crystal	symmetry	case	theory	remark	result
CoPtPd2Si5	P3m1, #156	under uniaxial strain of -1.5% in the [0001] direction	DFT-r2SCAN	-	lattice parameter a 3.758 Å; cell length c 11.17 Å; calculated density 7.379 g/cm3; average distance from each atom to its closest neighbor 2.342 Å; shortest center-to-vertex distance in the Co coordination polyhedron 2.142 Å; longest Co–neighbour distance in the first coordination sphere 2.636 Å
MgCd3Hg2Te6	C2	-	PET-OMat-S (machine-learned potential)	-	lowest q = 0 optical phonon frequency ν_opt (minus sign if imaginary) 20.77 cm⁻¹
Mg4La4CdHg3In4	P-43m, #215	using the Mg4La4Zn3CdIn4 cell parameters	DFT-HSE06	-	bulk modulus K 62 GPa
LaAu2GaO4	C2/m, #12	-	optPBE-vdW	-	calculated Eg^dir 1.067 eV
InGa3As3Sb	P3m1	-	SOGGA	-	bulk modulus K 61 GPa
PbHg5S4Se2	P3m1	-	DFT (LDA)	doubtful: it includes the strain energy of another functional's geometry	formation energy -0.19 eV atom⁻¹
Cs2Cu2Cd2Se3S	Cm, #8	under uniaxial strain of +0.75% in the [100] direction	DFT-r2SCAN	-	calculated band-gap energy 2.18 eV
TaCoCu2	Pmmn, #59	-	DFT-PBEsol	-	V/N 12.4 Å³/atom
Zn2Hg2SSe3	R3m	-	Stillinger-Weber (force field)	-	Voigt–Reuss–Hill shear modulus 25.30 GPa; E_VRH 67.22 GPa; c11 101.1 GPa; c12 48.71 GPa; c13 45.23 GPa; c33 108.5 GPa
C5H3Cl2HgI2N	C2/c, #15	-	rVV10	-	mh* (harmonic average over directions) 1.097 m_0
C10H12N2O8S2	P-1	-	HSE06+D3	-	calculated band-gap energy 5.15 eV
MgAg2SnSe4	I-42m	+1.5% biaxial strain in the (110) plane, other dimensions held	TPSSh	-	calculated band-gap energy 0.83 eV
FeCo2Zn	Fm-3m	-	DFT-PBEsol	-	DOS within ~0.2 eV of EF 0.727 states/eV per atom; mean Fermi velocity ⟨vF⟩ 2.538 10⁵ m/s; degree of spin polarisation around EF -45.20 %; Voigt–Reuss–Hill shear modulus 84.14 GPa; E_VRH 222.2 GPa; c11 249.0 GPa
VCrB4	Pmma, #51	-	DFT-PBEsol	-	formation energy -0.59 eV atom⁻¹
Zr2I4BrCl	Pm, #6	P = 1.5 GPa	HSE06+D3(BJ)	-	calculated band-gap energy 0.63 eV
Y6ScGaN8	P2/m, #10	-	DFT-r2SCAN	-	onset energy of strong light absorption (abs. coeff. 10/μm) 1.745 eV; reflectance at 589 nm 29.09 %; n at 589 nm 3.154; optical extinction coefficient at a wavelength of 589 nm 0.733; n at 193 nm 2.562; optical extinction coefficient at a wavelength of 193 nm 1.360
BaAg2AlTe4	I-42m, #121	-	DFT (LDA)	doubtful: it includes the strain energy of another functional's geometry	formation energy -0.53 eV atom⁻¹
ZrVS3Se	Pm, #6	under uniaxial strain of +1.5% in the [010] direction	DFT (LDA)	-	net magnetic moment μ 0.17 μB/atom
La2Si2O7 (lanthanum disilicate)	P2_1, #4	-	DFT-PBEsol	without LO-TO splitting	top zone-centre optical mode 924 cm⁻¹
Ti5Pd2NiSi8	Pm, #6	(001)-plane biaxial strain: +2%	rSCAN	-	calculated band-gap energy 0.00 eV
Tl3AsTe3	R3m	-	DFT-r2SCAN	-	V/N 34.8 Å³/atom
CuAlS2	Pmn21	-	rSCAN	doubtful: it includes the strain energy of another functional's geometry	E − E(I-42d ordering) 102.2 meV atom⁻¹
Se2O	C2, #5	-	rev-vdW-DF2	-	me* 0.34 m_0
WMoSSe3	P2_1/m, #11	P = 1.5 GPa	r²SCAN+D3(BJ)	-	me* 0.80 m_0